We ran PBEsol on HfMoSi8TiZr [#3] (remark: doubtful: it includes the strain energy of another functional's geometry) and found that its alloy formation enthalpy from the P2 parent compounds Zr2TiMoSi8 and Hf2TiMoSi8 is 0.592 meV atom⁻¹.